Task: estimate the r2SCAN+D3(BJ) result for La3LuAu4O4 (I4mm) (remark: doubtful: the gap is so narrow that the bands may be inverted).
Answer: hole mass (harmonic mean over directions) 0.298 m_e

Task: estimate the PBEsol result for SrCdSn2O6 (R3) (remark: doubtful).
Answer: hole mass (harmonic mean over directions) 2.167 m_e

Task: estimate the r²SCAN result for ordered Sc0.8In0.2N (Immm).
Answer: hole mass (harmonic mean over directions) 0.487 m_e

Task: estimate the r²SCAN result for Mg2Zn3Se3S2 (Cm).
Answer: hole mass (harmonic mean over directions) 0.465 m_e and highest zone-centre vibration of the computed cell 352.7 cm⁻¹

Task: estimate the rVV10 result for SrIn2I4 (C2/m).
Answer: hole mass (harmonic mean over directions) 1.522 m_e, shear modulus (Hill average) 5.02 GPa, Young's modulus (Hill average) 13.38 GPa, Poisson's ratio (Hill average) 0.333 and longitudinal speed of sound in a polycrystal 2.083 km/s

Task: estimate the mTASK result for Ga2Al3P2Sb3 (R3m).
Answer: hole mass (harmonic mean over directions) 0.187 m_e

Q: What does HSE06 give for MgAu2SnTe4 (I-4) (remark: doubtful: the gap is so narrow that the bands may be inverted)?
A: The hole mass (harmonic mean over directions) is 0.079 m_e.

Q: What does LDA give for YGaAl2N4 (Cm)?
A: The hole mass (harmonic mean over directions) is 1.724 m_e.

Q: What does r2SCAN+D3(BJ) give for Au2AsPS8 (C2)?
A: The hole mass (harmonic mean over directions) is 1.595 m_e.

Task: estimate the SCAN result for BaRa2PbF8 (P4/mmm).
Answer: hole mass (harmonic mean over directions) 3.858 m_e

Q: What does r²SCAN give for Na2LiInI4 (I4/mmm)?
A: The hole mass (harmonic mean over directions) is 0.249 m_e.

Q: What does rSCAN give for MgPb3Sn2Se6 (P3m1) (remark: doubtful: the gap is so narrow that the bands may be inverted)?
A: The hole mass (harmonic mean over directions) is 0.130 m_e.

Q: What does BEEF-vdW give for ordered Sn0.5Ge2.5N4 (F-43m) (remark: doubtful)?
A: The hole mass (harmonic mean over directions) is 1.010 m_e.

Q: What does r²SCAN give for MgAgInTe3 (Cm) (remark: doubtful)?
A: The hole mass (harmonic mean over directions) is 0.632 m_e.

Task: estimate the PBEsol result for MgCdVO4 (Cm) (remark: doubtful).
Answer: hole mass (harmonic mean over directions) 5.497 m_e

Q: What does PBEsol give for SrCa3TeS3 (Amm2)?
A: The hole mass (harmonic mean over directions) is 0.404 m_e, the shear modulus (Hill average) is 33.94 GPa, the Young's modulus (Hill average) is 83.70 GPa, the highest zone-centre vibration of the computed cell is 262.4 cm⁻¹, the energy of mixing from SrCa3S4 and SrCa3Te4 in the Cmmm structure is 60.69 meV/atom and the Poisson's ratio (Hill average) is 0.233.

Q: What does MVS give for PbHg2MgTe2S2 (C2)?
A: The hole mass (harmonic mean over directions) is 1.123 m_e.

Task: estimate the PBEsol result for ordered CdAs1.25P0.75 (P2) (remark: doubtful).
Answer: hole mass (harmonic mean over directions) 0.185 m_e

Q: What does PBEsol give for BaSn2Te3 (P-3m1)?
A: The hole mass (harmonic mean over directions) is 0.182 m_e, the shear modulus (Hill average) is 23.04 GPa, the Young's modulus (Hill average) is 58.15 GPa, the elastic constant C11 is 67.85 GPa and the elastic constant C12 is 17.65 GPa.

Task: estimate the r2SCAN+D3(BJ) result for Ba2TlO3Br (P4/nmm).
Answer: hole mass (harmonic mean over directions) 0.759 m_e

Task: estimate the PBEsol result for Li2RbPSe4 (I-42m).
Answer: hole mass (harmonic mean over directions) 1.809 m_e, shear modulus (Hill average) 12.48 GPa, Young's modulus (Hill average) 32.26 GPa, elastic constant C11 47.42 GPa, elastic constant C12 26.21 GPa and elastic constant C13 15.65 GPa

Task: estimate the HSE06 result for RbLiPdF6 (P312) (remark: doubtful).
Answer: hole mass (harmonic mean over directions) 6.495 m_e

Task: estimate the LDA result for RbKS (F-43m) (remark: doubtful).
Answer: hole mass (harmonic mean over directions) 3.040 m_e

Task: estimate the vdW-DF-cx result for HfSi2GeO8 (Cmm2).
Answer: hole mass (harmonic mean over directions) 1.696 m_e